Simulation summary

We ran DD-r²SCAN on H diffusing interstitially in cuprous oxide (Pn-3m) (path: the lowest for long-range travel, charge +1) (remark: not checked against measurements) and found that its lowest eigenvalue of the saddle-point elastic dipole tensor relative to the orientation-averaged ground state (positive for lattice expansion) is 0.9 eV, its ΔP2 (ΔP1 ≤ ΔP2 ≤ ΔP3), principal values of the saddle-point elastic dipole minus the orientation-averaged ground-state dipole, positive = expansive is 1.1 eV and its largest principal value of the saddle-point elastic dipole tensor relative to the orientationally averaged ground-state dipole tensor (positive for lattice expansion) is 1.5 eV.

When the reaction SbCl3(g) → SbCl2* + Cl* (dissociative adsorption) at the two atoms of one dimer (bare Si and bare Si) on Cl-terminated Si(001)-(2×1) except at the reaction site (surface supercell of 2.36 nm²) is calculated with HSE06-D3(BJ)//r²SCAN+rVV10 with a ωB97M-V cluster correction (remark: not checked against measurements), the pre-reaction adsorption energy, negative when bound is -0.54 eV and the E_rxn (product vs. separated reactants) is -2.82 eV.

When gaseous Cu(acac) (name: (acetylacetonato)copper) is calculated with ωB97M-V//ωB97X-D3(BJ) (remark: not checked against measurements), the EA (adiabatic) is 0.30 eV and the anion VDE is 0.70 eV.

When the reaction SnH3* + H* → SnH2* + H2(g) (elimination from an adsorbed fragment; the group's H leaves with the other site's H) at the two atoms of one dimer (Ge-SnH3 and Ge-H) on otherwise H-passivated Si(001)-(2 × 1) surface (simulation cell of area 2.36 nm²) is calculated with transition-state theory on r²SCAN+rVV10 (remark: not checked against measurements), the barrier-crossing rate constant at 400 °C expressed as log10(k/s⁻¹) is 1.0, the barrier-crossing rate constant at 600 °C expressed as log10(k/s⁻¹) is 4.0, the barrier-crossing rate constant at 800 °C expressed as log10(k/s⁻¹) is 5.9 and the barrier-crossing rate constant at 1000 °C expressed as log10(k/s⁻¹) is 7.2.

When Nb vacancy (V_Nb) in amorphous NbN (avg. over sites) is calculated with RPBE on r²SCAN geometries (remark: not checked against measurements; a learned potential made the glass; sites were chosen for an easy hop of the host's atom), the vacancy formation energy relative to bulk Nb is 0.99 eV.

When the reaction CCHCH(C)O* → CCHCHO* + C* on Ir(111) is calculated with harmonic transition-state theory on r²SCAN+rVV10//rev-vdW-DF2 (remark: the same calculation in rev-vdW-DF2 missed its lab check on barriers), the base-10 logarithm of the forward reaction rate constant in s⁻¹ at 200 °C is 7.4, the base-10 logarithm of the forward reaction rate constant in s⁻¹ at 300 °C is 8.4, the base-10 logarithm of the forward reaction rate constant in s⁻¹ at 400 °C is 9.2 and the log₁₀(k_−1/s⁻¹), reverse step, per site with θ = 1 for each reacting adsorbate, T = 300 °C is -0.5.

We ran HSE06 ΔSCF on r²SCAN geometries on a Zn atom (neighbours O at 1.91, 1.98, 1.98 and 2.34 Å; nearest metal Zn at 3.05 Å) in amorphous indium gallium zinc oxide with an atomic ratio of In:Ga:Zn = 5:1:6 (no defects, quench #2) (remark: not checked against measurements; a learned potential made the glass) and found that its Zn 2p core-level binding energy shift relative to the Zn average in the defect-free film is 0.38 eV.

We ran LAK on r²SCAN geometries on an O atom (bonded to 2 Ga and 2 Zn; 2.91 Å from the defect) at an O vacancy holding one H (charge +1; as H on metal; the missing O was bonded to 2 In and 2 Zn; nearest metals Zn at 1.8 Å, Zn at 2.0 Å, In at 2.3 Å, In at 2.6 Å and Ga at 3.4 Å) in amorphous indium gallium zinc oxide with an atomic ratio of In:Ga:Zn = 2:1:1 (remark: such values missed their lab check; a learned potential made the glass) and found that its C_Q (e²qQ/h) of ¹⁷O is 1.65 MHz.

When rutile-structured TiO2 with 2 scandium substituted for titanium and 1 missing oxygen atom per 8 formula units (minimum-energy arrangement among those tried, cell and ions relaxed to zero stress, Imm2, a ≤ b along the undistorted rutile axes) is calculated with r²SCAN+rVV10 (remark: this method missed its lab check; undoped rutile TiO2 comes out much too soft), the polar soft-mode frequency ωSM along a is 223 cm-1, the soft phonon frequency for polarization along b is 223 cm-1, the c-axis soft-mode frequency is 267 cm-1, the a-axis soft-mode contribution normalized to the a-axis ionic dielectric constant is 0.51, the proportion of the ionic dielectric response along b arising from the soft phonon is 0.51 and the c-axis soft-mode contribution normalized to the c-axis ionic dielectric constant is 0.41.

We ran optB88-vdW//rev-vdW-DF2 on the carbon-depositing step CH2C* → CH2* + C* on silicon-terminated CoSi2(111) (remark: the same calculation in rev-vdW-DF2 missed its lab check; the surface itself rearranges) and found that its activation energy from the adsorbed reactant is 1.47 eV.

When an H atom (neighbours Zn at 1.69 Å (which has 3 O), Ga at 1.71 Å (4 O); nearest O at 2.50 and 2.65 Å) at an O vacancy holding two H (charge +2; as one H on metal and a hydroxyl; the missing O was bonded to 1 In, 1 Ga and 2 Zn; nearest metals Ga at 1.8 Å, Zn at 2.1 Å, In at 2.3 Å, Zn at 2.5 Å and Zn at 3.3 Å) in amorphous InGaZnO4 quenched at 270 K/ps is calculated with LAK on r²SCAN geometries (remark: such values missed their lab check, which had only other elements; a learned potential made the glass), the ²H quadrupole coupling constant C_Q is 0.084 MHz and the asymmetry parameter η of the electric field gradient tensor is 0.10.

We ran transition-state theory on PBE0-D3(BJ) on r²SCAN+rVV10 geometries on one HF molecule in amorphous SiO2 (densified) (remark: not checked against measurements; the glass is a bond-switching model; uncertain by an order of magnitude or more; a real film may be far more permeable; in some cells a lower path may be missing) and found that its log10 permeability in mol/(m s Pa) at 200 °C (dilute-gas limit, median of 5 cells) is -23.4, its log10 permeability in mol/(m s Pa) at 400 °C (dilute-gas limit, median of 5 cells) is -21.0 and its log10 permeability in mol/(m s Pa) at 900 °C (dilute-gas limit, median of 5 cells) is -18.5.

When the reaction Ru(C6H6)(chd)* → Ru(C6H6)* + chd* on Ru(0001) precovered with 5.0 O per nm² (1.59 nm² cell, chd: 1,3-cyclohexadiene) is calculated with harmonic transition-state theory on optB88-vdW//rev-vdW-DF2 (remark: the same calculation in rev-vdW-DF2 missed its lab check on clean surfaces' barriers; the path may rise further; any barrier to entering the layer is left out; only an estimate, as no saddle converged; may be too fast, as any rise to the separated fragments isn't counted), the base-10 logarithm of the reaction probability per incident gas molecule at 300 °C, if not blocked by the layer is -1.6.

We ran HSE06 on r²SCAN geometries on an O atom (bonded to 3 In; 3.14 Å from the defect) at an O vacancy (charge 0; the missing O was bonded to 2 In and 1 Ga; nearest metals In at 1.7 Å, In at 1.8 Å, Ga at 2.4 Å, In at 3.0 Å and Ga at 3.4 Å) in amorphous indium gallium zinc oxide with an atomic ratio of In:Ga:Zn = 3:2:1 (remark: such values missed their lab check; a learned potential made the glass; the sign means little, as η is near 1) and found that its C_Q (e²qQ/h) of ¹⁷O is 5.02 MHz.

When Ta(NH2)Br2* + H* → Ta(NH2)Br* + HBr* on the N-terminated ε-TaN(10-11) surface is calculated with r²SCAN+rVV10//rev-vdW-DF2 (remark: this method puts whole depositions too far uphill), the reaction energy relative to isolated adsorbed species, without coadsorbate interactions is 2.32 eV.

When a free-standing (101) film of 5 cation layers cut from tetragonal (P42/nmc) ZrO2 (indexed on a 3.6 × 3.6 × 5.2 Å cell, with 4 H2O taken up on each face per 45 Å² cell) is calculated with r²SCAN on r²SCAN+rVV10 geometries (remark: the same calculation in r2SCAN+rVV10 missed its lab check), the surface energy γ (mean of both faces, relative to the crystal and free H2O at 0 K) is -0.3 J m⁻² and the ΔE per adsorbed H2O with respect to the clean film (negative when adsorption is favored) is -1.108 eV.

When the aqueous cleavage of the Si-O bond of Si((CH2)3NH2)(OH)2-OSiH3 (a cluster model of a low-k film or a silane's monolayer) by water (3 further explicit waters, in pure water, associative path) is calculated with r²SCAN-D4/SMD//B3LYP-D4 (remark: this method missed its lab check; the change with temperature is unreliable), the log10(k_Eyring/s⁻¹) per bond at 80 °C in pure water is 1.9 and the log10(k_Eyring/s⁻¹) per bond at 160 °C in pure water is 2.3.

When the dissociation of adsorbed Mo(NH3)(OH) into adsorbed Mo(NH2)(OH) and H on Mo/N-terminated β-Mo2N(001) is calculated with optB88-vdW//rev-vdW-DF2 (remark: the same calculation in rev-vdW-DF2 missed its lab check), the activation energy from the adsorbed reactant is 0.62 eV.

When WH2(cyclo[CCHCHCHCH])Cp adsorbed on W(110) is calculated with rev-vdW-DF2, the shortest W_ads–W_surf distance is 2.60 Å, the d(C_ads–W_surf), shortest is 2.20 Å, the d(H_ads–W_surf), shortest is 1.94 Å, the max. W-C bond length (adsorbate) is 2.37 Å, the longest intra-adsorbate C-C bond length is 1.48 Å and the max. W-H bond length (adsorbate) is 1.84 Å.

We ran LAK on r²SCAN geometries on an In atom (bonded to 5 O; 3.66 Å from the defect) at an O vacancy (charge 0; the missing O was bonded to 1 In, 1 Ga and 1 Zn; nearest metals Ga at 1.7 Å, In at 1.8 Å, Zn at 2.5 Å, Zn at 3.3 Å and Zn at 3.5 Å) in amorphous indium gallium zinc oxide with an atomic ratio of In:Ga:Zn = 1:3:6 (remark: such values missed their lab check, which had only other elements; a learned potential made the glass) and found that its quadrupole coupling constant C_Q of ¹¹⁵In is 214 MHz.

We ran PBE0-D3(BJ)//ωB97X-D3(BJ) on the gas-phase DEA channel GaH(AsH3) + e⁻ → GaH⁻ + AsH3 (remark: not checked against measurements) and found that its reaction threshold energy from thermochemistry at 0 K is 0.05 eV.

When one Ru atom on free-standing monolayer 1T-SnS2 with two S vacancies, one in each face and as close as they can be is calculated with rev-vdW-DF2 on r²SCAN+rVV10 geometries (remark: the same calculation in r2SCAN+rVV10 missed its lab check), the depth of the deepest binding site below the free-atom energy (positive if bound) is 6.47 eV, the ΔETS for atom permeation, referenced to the gas-phase atom is -5.02 eV, the most favorable site energy, adatom on the perfect sheet as reference is -0.89 eV and the energy at the top of the pass-through path measured from the adatom state on the pristine monolayer is 0.56 eV.

When gaseous ZrF4(OH2) (name: aquatetrafluorozirconium) is calculated with ωB97M-V//ωB97X-D3(BJ), the Zr 4d component of the MO hosting the attached electron after dissociation of the anion is 60 %, the Zr 5s component of the MO hosting the attached electron after dissociation of the anion is 31 %, the F 2p component of the MO hosting the attached electron after dissociation of the anion is 6 % and the √⟨r²⟩ for the orbital holding the added electron in the fragmented anion is 1.7 Å.

We ran rev-vdW-DF2 on free-standing monolayer 1T-PtS2 (remark: such values missed their lab check) and found that its VBM relative to the vacuum level is -6.56 eV.

When the technetium–osmium neutral-atom pair in isolation (lowest-lying state found, central collision (b = 0), energy in the centre-of-mass frame) is calculated with scalar-relativistic PBE0 (remark: not checked against measurements; lacks spin-orbit coupling, which matters here), the classical turning point at 1 eV is 1.681 Å, the classical turning point at 3 eV is 1.633 Å, the classical turning point at 10 eV is 1.523 Å, the classical turning point at 30 eV is 1.369 Å and the classical turning point at 100 eV is 1.158 Å.

We ran r²SCAN+rVV10 on single Ir atom on unsupported 1H-phase MoTe2 monolayer with one substitutional O at an upper-face Te site (adsorbed from above, 63-atom sheet supercell) and found that its ε_HOMO relative to E_vac on the atom's side is -4.71 eV and its E_LUMO vs. vacuum level on the side with the atom is -4.29 eV.

When an In atom (with a share of the trapped electrons; neighbours O at 2.12, 2.35 and 2.44 Å; nearest metal Zn at 2.85 Å; 2.89 Å from the defect) at interstitial H (charge -1; as a hydroxyl; nearest metals Zn at 2.3 Å, Zn at 2.5 Å, Zn at 2.6 Å, In at 2.9 Å and Zn at 2.9 Å) in amorphous indium gallium zinc oxide with an atomic ratio of In:Ga:Zn = 1:1:2 is calculated with HSE06 ΔSCF on r²SCAN geometries (remark: not checked against measurements; a learned potential made the glass; it may ionize in a larger cell; metals trap two of the electrons, and in HSE06 such forms are almost never as stable as charge +1; includes a lasting rearrangement of the glass; without the cell's charged background, about 0.2 eV higher per unit of positive charge), the In 3d core-level binding energy shift relative to the In average in the defect-free film is -0.70 eV.

When the reaction O-H* + WF6 → O-WF5* + HF (first ligand exchange) on Ge(100)-(2×1), OH + H on every dimer, non-alternating (all OH on the same side of the dimer row) (surface supercell of 1.28 nm²) is calculated with transition-state theory on HSE06-D3(BJ)//r²SCAN+rVV10 with a ωB97M-V cluster correction (remark: r2SCAN+rVV10 missed its lab check on barriers), the lg(k/s⁻¹), adsorbed state → TS, at 300 °C is 6.1 and the lg(k/s⁻¹), adsorbed state → TS, at 400 °C is 7.1.

We ran r²SCAN+rVV10 + harmonic transition-state theory on rescaled rev-vdW-DF2 geometries and vibrations on N diffusing outward at the Mo(110) surface (6 N adatoms per cell (10.7 per nm²), the least tightly bound one going from its lowest-energy absorbed state 2.15–4.3 Å deep to the lowest-energy one up to 2.15 Å deep, the rest staying on the surface) (remark: not checked against measurements; a whole plane shifted sideways, so it may depend on the slab's size) and found that its decimal logarithm of the rate constant k in reciprocal seconds at 200 °C is 1.6, its decimal logarithm of the rate constant k in reciprocal seconds at 300 °C is 3.6 and its decimal logarithm of the rate constant k in reciprocal seconds at 400 °C is 5.0.

When SiH2F adsorbed on Co/Si-terminated CoSi(100) is calculated with rev-vdW-DF2, the d(Si_ads–Co_surf), shortest is 2.25 Å, the shortest Si_ads–Si_surf distance is 2.77 Å, the d(H_ads–Co_surf), shortest is 1.57 Å, the r(F–Si) within the adsorbate is 1.63 Å and the max. Si-H bond length (adsorbate) is 1.76 Å.

When perovskite CaTiO3 with 1 Ga for Ti and 1 Nb for Ti in 8 formula units (lowest arrangement found, stress-free, space group P1, pseudocubic axes a ≤ b ≤ c) is calculated with r²SCAN+rVV10 (remark: not checked against measurements; functionals disagree on how polar it is; the cell is polar, so this may be a frozen ferroelectric's response; includes local shifts around the defects), the ionic polarisation using formal charges is 3.5 μC/cm².

We ran B2GP-PLYP-D3(BJ)//ωB97X-D3(BJ) on the gas-phase dissociative electron attachment e⁻ + CHF2CF2CH2F → CH2FCF2 + CHF2⁻ (parent molecule: 1,1,2,2,3-pentafluoropropane) (remark: not checked against measurements) and found that its reaction threshold energy from thermochemistry at 0 K is 3.23 eV.